crystal; system; theory; remark; lower-bound log10 uptake selectivity (rate on bare Si over rate on Si2N2O) at 500 °C; lower-bound log10 uptake selectivity (rate on bare Si over rate on Si2N2O) at 600 °C; upper limit at 500 °C of log10(uptake rate on bare Si / uptake rate on Si2N2O); upper limit at 600 °C of log10(uptake rate on bare Si / uptake rate on Si2N2O)
bare Si(100), with buckled dimers (p(2×2)) versus amorphous Si2N2O with 1.7 NH2, 3.4 OH and 3.4 NH per nm²; initial uptake of B2H6 with no inhibitor, p_precursor = 10 Pa; transition-state theory on r²SCAN+rVV10 (no better than guessing on published processes); "this method missed its lab check on sticking probabilities; first steps on ideal surfaces, not a film's selectivity; one patch of a glass that a learned potential made; the limits are for a further step that takes 1 s or no time; the slab has a lower form; this approach missed its lab check on selectivity; uptake on Si2N2O may be too low; uptake on bare Si may be too low"; 3.1; 1.3; 5.2; 4.6